amorphous InGaZnO4 cooled from the melt at 3 K/ps, O atom (bonded to 2 In and 2 Ga at 1.91 to 2.23 Å), melt-quench model no. 1, without defects; HSE06 on r2SCAN geometries (remark: such values missed their lab check; a learned potential made the glass); ¹⁷O quadrupolar coupling constant C_Q -2.02 MHz